First-principles data

Compound	Space group	Case	Theory	Remark	Result
α-cristobalite SiO2(101) with 4.9 single silanols per nm²	-	reaction O-SiMe3* + SiH2Cl2 → O-SiH2Cl* + SiMe3Cl (inhibitor's displacement; following O-H* + SiMe3(NMe2) → O-SiMe3* + HNMe2; the grafted Si is bonded to one O of the surface), 1.63 nm² cell	ωB97M-V//r2SCAN+rVV10	not checked against measurements; other bonds change too	reaction energy (from the separated reactants to the separated products) 0.03 eV; reaction energy (from the separated reactants to the adsorbed products, before desorption) -0.37 eV; desorption energy of the gaseous product 0.40 eV
(0001) surface of GaN with hydrogen coverage outside the reaction site and a single indium atom in the nearest like top-layer position not bonded to that site	-	reaction NH3(g) + CH3* → NH2* + CH4(g) (exchange with a surface group; the molecule's H atom bonds to the surface group's C atom, and the rest of the molecule stays on the surface) at a surface Ga atom, H adatoms at 0.75 per surface atom, one of them on an adjacent Ga, 1.05 nm² cell	transition-state theory on rev-vdW-DF2//r2SCAN+rVV10	not checked against measurements	log10 of the rate of crossing the barrier in s⁻¹ (from the gas at 1 Torr, per free site, 700 °C) 3.1; log10 of the rate of crossing the barrier in s⁻¹ (from the gas at 1 Torr, per free site, 900 °C) 2.9; log10 of the rate of crossing the barrier in s⁻¹ (from the gas at 1 Torr, per free site, 1100 °C) 2.8; log10 of the rate constant of crossing the barrier in s⁻¹ (from the adsorbed state, 700 °C) 5.9; log10 of the rate constant of crossing the barrier in s⁻¹ (from the adsorbed state, 900 °C) 7.1; log10 of the rate constant of crossing the barrier in s⁻¹ (from the adsorbed state, 1100 °C) 8.0
flat, uncontaminated (010) face of C49 HfSi2 with Si as the outermost layer	-	slab cut with (Hf) as the second layer, 2.10 Å beneath the top one, primitive surface mesh	DFT-r2SCAN	not checked against measurements	fraction of electrons reflected into another band 0.00
gaseous Ta(NEt)Cl3⁻	-	doublet, anion of: trichloro(ethylimido)tantalum	ωB97X-D3(BJ)	-	Ta-N distance 1.774 Å; shortest Ta-Cl distance (center to ligand) 2.372 Å; longest Ta-Cl distance (center to ligand) 2.412 Å; smallest Cl-Ta-Cl angle 89 degrees; largest Cl-Ta-Cl angle 116 degrees; smallest Cl-Ta-N angle 110 degrees
unsupported (010) nanosheet comprising 2 cationic layers of orthorhombic Pca21-HfO2	-	polar axis [001], F-substituted surfaces, 2 O per 26 Å² on each face exchanged for 2 F apiece	r2SCAN+rVV10	not checked against measurements; the film left that phase as it relaxed, and what it became depends on the search; the k-mesh can miss a band edge	ionisation energy (mean of both faces) 7.83 eV; electron affinity (mean of both faces) 2.57 eV; calculated band gap (counting any surface states) 5.26 eV
hydroxylated ZrO2(-111) in the monoclinic phase, with 4.5 bridging OH/nm²	-	reaction [C4H10O3P]H* + HfCl4 → [C4H10O3P]HfCl3* + HCl at a full inhibitor layer of butylphosphonic acid (bound by BuPO3H2 + OH* → PC4H10O3* + H2O; 4.5 per nm²), in-plane cell area 1.33 nm²	r2SCAN+rVV10	an unconfirmed saddle; the reference layer relaxed to a lower form	Bader charge of the reacting O atom at the transition state -1.43 e; Bader charge of the reacting H atom at the transition state 0.50 e; Bader charge of the reacting Hf atom at the transition state 2.48 e; Bader charge of the reacting Cl atom at the transition state -0.52 e
In4 Rh2 Sc5	Pbam	after r2SCAN structural relaxation, unit cell with c < a < b	r2SCAN+SOC	-	product ρλ of resistivity and mean free path (constant mean free path, along a) 31.5 ×10⁻¹⁶ Ω m²; product ρλ of resistivity and mean free path (constant mean free path, along b) 35.5 ×10⁻¹⁶ Ω m²; product ρλ of resistivity and mean free path (constant mean free path, along c) 14.3 ×10⁻¹⁶ Ω m²; product ρλ of resistivity and mean free path (constant mean free path, from the conductivity's mean over directions) 23.1 ×10⁻¹⁶ Ω m²
a-InGaZnO (In:Ga:Zn = 2:1:2)	-	O atom (bonded to 1 In and 3 Zn; 3.14 Å from the defect) at an O vacancy (charge 0; the missing O was bonded to 2 In and 2 Zn; nearest metals Zn at 1.8 Å, In at 1.9 Å, Zn at 2.2 Å, In at 2.5 Å and In at 2.9 Å)	DFT-r2SCAN	not checked against measurements; a learned potential made the glass; it may ionize in a larger cell; with the core hole its sign may differ	initial-state O 1s binding-energy shift (relative to its element's mean in the defect-free film) 0.14 eV; initial-state O 1s binding-energy shift (relative to the same atom without the defect) 0.08 eV
disordered RuO2 layer on Ru(0001), with 3.8 OH per nm² (a model of ruthenium's native oxide)	-	reaction Ru(tmm)(CO)3 → Ru(tmm)(CO)2* + CO (Ru(tmm)(CO)3 = tricarbonyl(trimethylenemethane)ruthenium) at a full inhibitor layer of acetic acid (bound by AcOH + OH* → C2H3O2* + H2O; 3.8 per nm²), less one molecule per cell,, 1.57 nm² surface unit cell, gas-phase pressure of 10 Pa	transition-state theory on optB88-vdW//r2SCAN+rVV10	not checked against measurements; from a constrained structure, not a true saddle; its electronic state is in doubt; one patch of a glass that a learned potential made; the reference layer relaxed to a lower form; the true top may be higher; with estimated vibrations	Arrhenius activation energy of the reaction from the adsorbed state (250 °C) 1.39 eV; log10 of the rate constant of the reaction from the adsorbed state in s⁻¹ (250 °C) -0.9; log10 of the reaction probability per collision (250 °C) -10.7
a-InGaZnO (In:Ga:Zn = 10:1:1)	-	O atom (bonded to 4 In; 3.42 Å from the defect) at interstitial H (charge -1; as H on metal; nearest metals In at 1.8 Å, In at 2.0 Å, Ga at 3.2 Å, In at 3.3 Å and Zn at 3.5 Å)	HSE06 on r2SCAN geometries	such values missed their lab check; a learned potential made the glass; usually not the lowest form at this charge	quadrupole coupling C_Q of ¹⁷O 2.93 MHz
P-4m2 Si3Ge doped with 1.5×10²¹ cm⁻³ Sn (12.5% of the Ge sites)	-	ordered alloy phase, periodic dopants in the neutral charge state, undoped r2SCAN lattice vectors, spin-orbit effects omitted	TASK on r2SCAN geometries	not checked against measurements	shift of the valence band edge on doping (aligned at the host's cores) 0.060 eV; spectral weight kept by the valence band edge 98 %; share of the valence band edge on Sn 7.0 %; shift of the conduction band edge on doping (aligned at the host's cores) -0.027 eV; spectral weight kept by the conduction band edge 98 %; share of the conduction band edge on Sn 5.8 %
the gas-phase dissociative ionization e⁻ + CoCl(CO) → CoCl + CO⁺ + 2 e⁻	-	-	B2GP-PLYP-D3(BJ)//ωB97X-D3(BJ)	not checked against measurements; spin-contaminated; an electronic state is unsure	thermochemical threshold energy at 0 K 16.69 eV
pristine ruthenium (0001) substrate	-	N atom (bonded to Ru of the surface) of reacted NF3 (split into N (on Ru) and 3 × F (on Ru)), adsorbate coverage of 0.99 per nm²	r2SCAN+rVV10	other products may be lower	bond length N-Ru (to the surface) 1.62 Å; height above the adsorbate-free surface's top heavy atom 2.1 Å
otherwise H-terminated Si(001)-(2×1)	-	reaction Si2H5* + H* → SiH2* + SiH4(g) (elimination from an adsorbed fragment; the group's SiH3 leaves with the other site's H) at neighbouring atoms of two dimers in one row (Ge-Si2H5 and Ge-H), in-plane supercell area 2.36 nm²	rev-vdW-DF2//r2SCAN+rVV10	not checked against measurements	reaction energy (to the separated products) 0.93 eV; reaction energy (to the adsorbed products, before desorption) 0.70 eV; desorption energy of the gaseous product 0.23 eV
near-interface dangling-bond defect on a Si atom bonded to three other Si atoms, in Al-doped HfO2/SiO2 on (001) silicon	-	0.7 Å deep in Si, interface 4, bottom Si(001)/SiO2 interface	TASK	one site in one model; shallow levels aren't counted	stable charge with the Fermi level at the VBM of Si 0.00 e; stable charge with the Fermi level at the CBM of Si -1 e
Al2O3 (amorphous, 7.2 OH/nm²) with the adsorbate from Ru(dmbd)(CO)3 → Ru(dmbd)(CO)2* + CO	-	reaction Ru(dmbd)(CO)2* + H2 → Ru(dmbd)(CO)(H2)* + CO (with the co-reactant's H-H bond parted), in-plane cell area 1.11 nm²	r2SCAN+rVV10	one patch of a glass that a learned potential made; the slab has a lower form	length of the new Ru-H bond in the product 1.57 Å
AlN (aluminum nitride)	P6_3mc	periodically ordered alloy containing 1 B_Al per 8 Al lattice sites, hexagonal wurtzite, P3m1-symmetric Al7BN8 cell with no net charge, stretched along [0001], free of lateral and shear stress	DFT-r2SCAN	-	true tensile stress (at 8.8% tensile strain) 27.8 GPa
gas-phase reaction AsBr3 + NH3 → AsBr2(NH2) + HBr	-	-	ωB97M-V//PBE0-D3(BJ)	not checked against measurements; the saddle lies below the separated products; the barrier from the reactants' complex may be much higher	activation enthalpy at 298 K (one step, from separated reactants) 38.6 kJ/mol; Gibbs energy of activation at 298 K and 1 bar (one step, from separated reactants) 80 kJ/mol; Gibbs energy of activation at 500 K and 1 bar (one step, from separated reactants) 110 kJ/mol; Gibbs energy of activation at 700 K and 1 bar (one step, from separated reactants) 139 kJ/mol
(100) facet of HfF4	-	ligand transfer F* + BBr3 → Br* + BFBr2, which hands Br to a top Hf atom (originally bonded to 6 F), 1.52 nm² slab cell	r2SCAN+rVV10	-	Br-Hf distance at the transition state (a bond that the reaction forms) 2.83 Å; B-F distance at the transition state (a bond that the reaction forms) 1.98 Å; B-Br distance at the transition state (a bond that the reaction breaks) 2.05 Å; F-Hf distance at the transition state (a bond that the reaction breaks) 1.98 Å; lower bound on the transition state's imaginary frequency 220 cm-1
Al(CH3)F2* → Al(CH3)F* + F* on Rh(211)	-	-	harmonic transition-state theory on RPBE//rev-vdW-DF2	-	log10 of the forward rate constant in s⁻¹ (200 °C) 1.6; log10 of the forward rate constant in s⁻¹ (300 °C) 3.6; log10 of the forward rate constant in s⁻¹ (400 °C) 5.0; log10 of the backward rate constant in s⁻¹ (300 °C, per site at unit coverages) 10.8; log10 of the reaction probability per collision from the gas (300 °C) -4.7
clean (110) surface of tungsten	-	bis(ethylcyclopentadienyl)ruthenium adsorbed on a full inhibitor layer of ethanol (bound by EtOH → C2H5O* + ½ H2; 6.7 per nm²), less one molecule per cell,, in-plane cell area 1.48 nm²	transition-state theory on optB88-vdW//r2SCAN+rVV10	not checked against measurements; the reference layer relaxed to a lower form; with estimated vibrations	log10 of the rate constant of molecular desorption in s⁻¹ (150 °C) 10.6; log10 of the rate constant of molecular desorption in s⁻¹ (250 °C) 12.1; log10 of the rate constant of molecular desorption in s⁻¹ (350 °C) 13.1
dissociation of gaseous Ru(CO)(PH3) into Ru(CO) and PH3	-	-	PBE0-D3(BJ)//ωB97X-D3(BJ)	not checked against measurements; a ground state's spin is unsure	bond dissociation energy at 0 K 1.35 eV
diffusion of the Si vacancy along the (103)[010] symmetric tilt grain boundary in C11b MoSi2	-	-	DFT-r2SCAN	not checked against measurements	migration barrier (along [010]) 1.03 eV; migration barrier (along [-301]) 1.83 eV; migration barrier in the easiest direction minus the bulk's 0.45 eV; migration barrier in the easiest direction minus the bulk's, plus the segregation energy -1.58 eV
otherwise H-covered 4H-SiC(000-1) with bilayer steps	-	reaction SiH3* + H* → SiH2* + H2(g) (elimination from an adsorbed fragment; the group's H leaves with the other site's H, and its Si atom bonds to that site) at an atom of a step's edge and a top atom bonded to it (Si-SiH3 and C-H), 2.62 nm² cell	r2SCAN+rVV10	-	zero-point correction to the activation barrier -0.14 eV; zero-point correction to the reaction energy (to the separated products) -0.22 eV